Calculated properties

At the G0W0@ωB97X-D3(BJ)//ωB97X-D3(BJ) level, gaseous PtBr3 (name: platinum tribromide) (remark: not checked against measurements) shows a binding energy of occupied level 19, counted from the highest, with levels of like energy grouped of 24.1 eV and a binding energy of occupied level 20, counted from the highest, with levels of like energy grouped of 24.6 eV.
At the G0W0@ωB97X-D3(BJ)//ωB97X-D3(BJ) level, gaseous RhHCl2 (name: dichlorohydridorhodium) (remark: not checked against measurements; a ground state's spin is unsure) shows a binding energy of occupied level 19, counted from the highest, with levels of like energy grouped of 25.2 eV.
According to G0W0@ωB97X-D3(BJ)//ωB97X-D3(BJ), gaseous VCl3(NCO) (name: trichloro(isocyanato)vanadium) (remark: not checked against measurements) has a binding energy of occupied level 19, counted from the highest, with levels of like energy grouped of 29.2 eV and a binding energy of occupied level 20, counted from the highest, with levels of like energy grouped of 34.8 eV.
At the G0W0@ωB97X-D3(BJ)//ωB97X-D3(BJ) level, gaseous TiCp(NMe2)3 (name: (cyclopentadienyl)tris(dimethylamido)titanium) (remark: not checked against measurements) shows a binding energy of occupied level 19, counted from the highest, with levels of like energy grouped of 26.6 eV, a binding energy of occupied level 20, counted from the highest, with levels of like energy grouped of 26.7 eV and a binding energy of occupied level 21, counted from the highest, with levels of like energy grouped of 26.9 eV.
According to G0W0@ωB97X-D3(BJ)//ωB97X-D3(BJ), gaseous CoCl2(NH2) (name: amidodichlorocobalt) (remark: not checked against measurements) has a binding energy of occupied level 19, counted from the highest, with levels of like energy grouped of 15.2 eV, a binding energy of occupied level 20, counted from the highest, with levels of like energy grouped of 15.6 eV, a binding energy of occupied level 21, counted from the highest, with levels of like energy grouped of 16.7 eV, a binding energy of occupied level 22, counted from the highest, with levels of like energy grouped of 17.8 eV, a binding energy of occupied level 23, counted from the highest, with levels of like energy grouped of 18.1 eV and a binding energy of occupied level 24, counted from the highest, with levels of like energy grouped of 24.4 eV.
According to G0W0@ωB97X-D3(BJ)//ωB97X-D3(BJ), gaseous Ir(EtCp)2 (name: bis(ethylcyclopentadienyl)iridium) (remark: not checked against measurements) has a binding energy of occupied level 19, counted from the highest, with levels of like energy grouped of 14.0 eV, a binding energy of occupied level 20, counted from the highest, with levels of like energy grouped of 14.5 eV, a binding energy of occupied level 21, counted from the highest, with levels of like energy grouped of 15.2 eV, a binding energy of occupied level 22, counted from the highest, with levels of like energy grouped of 16.6 eV, a binding energy of occupied level 23, counted from the highest, with levels of like energy grouped of 17.5 eV and a binding energy of occupied level 24, counted from the highest, with levels of like energy grouped of 17.8 eV.
According to G0W0@ωB97X-D3(BJ)//ωB97X-D3(BJ), gaseous Zr(NEtMe)2 (name: bis(ethylmethylamido)zirconium) (remark: not checked against measurements; a ground state's spin is unsure; spin-contaminated) has a binding energy of occupied level 19, counted from the highest, with levels of like energy grouped of 35.6 eV.
According to G0W0@ωB97X-D3(BJ)//ωB97X-D3(BJ), gaseous ZrCl3(OAc) (name: (acetato)trichlorozirconium) (remark: not checked against measurements) has a binding energy of occupied level 19, counted from the highest, with levels of like energy grouped of 31.4 eV, a binding energy of occupied level 20, counted from the highest, with levels of like energy grouped of 34.4 eV and a binding energy of occupied level 21, counted from the highest, with levels of like energy grouped of 38.9 eV.
According to G0W0@ωB97X-D3(BJ)//ωB97X-D3(BJ), gaseous IrCp(C2H4)2 (name: (cyclopentadienyl)bis(ethylene)iridium) (remark: not checked against measurements) has a binding energy of occupied level 19, counted from the highest, with levels of like energy grouped of 19.1 eV, a binding energy of occupied level 20, counted from the highest, with levels of like energy grouped of 23.0 eV, a binding energy of occupied level 21, counted from the highest, with levels of like energy grouped of 23.7 eV and a binding energy of occupied level 22, counted from the highest, with levels of like energy grouped of 27.4 eV.
According to G0W0@ωB97X-D3(BJ)//ωB97X-D3(BJ), gaseous NbF5(OMe2) (name: (dimethyl ether)pentafluoroniobium) (remark: not checked against measurements) has a binding energy of occupied level 19, counted from the highest, with levels of like energy grouped of 33.7 eV, a binding energy of occupied level 20, counted from the highest, with levels of like energy grouped of 35.2 eV and a binding energy of occupied level 21, counted from the highest, with levels of like energy grouped of 36.3 eV.
At the G0W0@ωB97X-D3(BJ)//ωB97X-D3(BJ) level, gaseous Ti(OMe)4(NHMe2) (name: (dimethylamine)tetramethoxotitanium) (remark: not checked against measurements) shows a binding energy of occupied level 19, counted from the highest, with levels of like energy grouped of 21.2 eV, a binding energy of occupied level 20, counted from the highest, with levels of like energy grouped of 21.4 eV, a binding energy of occupied level 21, counted from the highest, with levels of like energy grouped of 23.2 eV, a binding energy of occupied level 22, counted from the highest, with levels of like energy grouped of 28.7 eV and a binding energy of occupied level 23, counted from the highest, with levels of like energy grouped of 29.4 eV.
At the G0W0@ωB97X-D3(BJ)//ωB97X-D3(BJ) level, gaseous IrCl(PF3)2 (name: chlorobis(trifluorophosphine)iridium) (remark: not checked against measurements) shows a binding energy of occupied level 19, counted from the highest, with levels of like energy grouped of 24.6 eV, a binding energy of occupied level 20, counted from the highest, with levels of like energy grouped of 39.0 eV and a binding energy of occupied level 21, counted from the highest, with levels of like energy grouped of 40.6 eV.
At the G0W0@ωB97X-D3(BJ)//ωB97X-D3(BJ) level, gaseous Co(MeCp)H (name: hydrido(methylcyclopentadienyl)cobalt) (remark: not checked against measurements) shows a binding energy of occupied level 19, counted from the highest, with levels of like energy grouped of 13.8 eV, a binding energy of occupied level 20, counted from the highest, with levels of like energy grouped of 13.9 eV, a binding energy of occupied level 21, counted from the highest, with levels of like energy grouped of 14.1 eV, a binding energy of occupied level 22, counted from the highest, with levels of like energy grouped of 14.6 eV, a binding energy of occupied level 23, counted from the highest, with levels of like energy grouped of 14.7 eV and a binding energy of occupied level 24, counted from the highest, with levels of like energy grouped of 14.7 eV.
According to G0W0@ωB97X-D3(BJ)//ωB97X-D3(BJ), gaseous IrCp(CO) (name: carbonyl(cyclopentadienyl)iridium) (remark: not checked against measurements; a ground state's spin is unsure) has a binding energy of occupied level 19, counted from the highest, with levels of like energy grouped of 18.5 eV, a binding energy of occupied level 20, counted from the highest, with levels of like energy grouped of 18.6 eV, a binding energy of occupied level 21, counted from the highest, with levels of like energy grouped of 18.6 eV, a binding energy of occupied level 22, counted from the highest, with levels of like energy grouped of 23.2 eV, a binding energy of occupied level 23, counted from the highest, with levels of like energy grouped of 27.7 eV and a binding energy of occupied level 24, counted from the highest, with levels of like energy grouped of 33.8 eV.
At the G0W0@ωB97X-D3(BJ)//ωB97X-D3(BJ) level, gaseous CuH(vtms) (name: hydrido(vinyltrimethylsilane)copper) (remark: not checked against measurements) shows a binding energy of occupied level 19, counted from the highest, with levels of like energy grouped of 25.1 eV.
According to G0W0@ωB97X-D3(BJ)//ωB97X-D3(BJ), gaseous GaCl(NMe2) (name: chloro(dimethylamido)gallium) (remark: not checked against measurements) has a binding energy of occupied level 19, counted from the highest, with levels of like energy grouped of 26.6 eV and a binding energy of occupied level 20, counted from the highest, with levels of like energy grouped of 27.9 eV.